tetragonal dimolybdenum boride, +0.5% uniaxial strain along [001] by PET-OMAD-S (machine-learned potential) => energy relative to the unstrained cell 0.273 meV/atom, uniaxial stress, positive in tension 1.448 GPa
Hg2Cd6S7Se [P3m1], +1% biaxial strain in the (11-20) plane by HSE06 => calculated smallest direct gap 1.220 eV, energy relative to the unstrained cell 1.151 meV/atom, mean in-plane stress, positive in tension 0.833 GPa
trigonal ordered Hf0.5Zr0.5Fe2 [P-3m1] by HSE06 => energy of formation -0.17 eV per atom
IrRh6In [P4/mmm], -1.5% uniaxial strain along [001] by PET-OMAD-S (machine-learned potential) => volume 14.1 Å³ per atom
trigonal Cr3NbHf2N6 [P3m1], at 5 GPa by PBEsol => change in volume -1.734 %
orthorhombic tantalum hemicarbide (Ta2C) [Pnma], on the lattice of Mo2C by PBEsol => density of states within about 0.4 eV of the Fermi level 0.312 states/eV per atom
monoclinic strontium orthovanadate (Sr3V2O8) [C2] by r2SCAN (remark: doubtful) => mean electron mass 2.26 electron masses
rhombohedral BiAlO3 [R3c], +2.4% uniaxial strain along [11-20], other dimensions held by HSE06 => calculated band gap 4.14 eV
In4Hf2GeO12 [P1] by PET-MAD-S 1.6 (machine-learned potential) => volume 11.9 Å³ per atom
orthorhombic KLaTi2O6 [Amm2] by PBEsol => density 5.207 g/cm³, mean distance to the nearest neighbour 2.087 Å, lattice constant a 7.805 Å, lattice constant b 5.497 Å, lattice constant c 5.497 Å, mean distance from the K site to its 12 nearest neighbours 2.832 Å
cubic YIn3N4 [Pm-3m], on the lattice of ScIn3N4 by PET-OMAD-S (machine-learned potential) => shear modulus (Hill average) 120.4 GPa, Young's modulus (Hill average) 305.8 GPa, elastic constant C11 394.2 GPa, elastic constant C12 134.4 GPa, elastic constant C44 114.5 GPa, Poisson's ratio (Hill average) 0.269
monoclinic Ir5Ni [Pm], at 4 GPa by r2SCAN => density of states within about 0.2 eV of the Fermi level 1.260 states/eV per atom